Calculated properties

Ti₂InC MAX phase by PET-MAD-S 1.6 (machine-learned potential) => volume 15 Å3/atom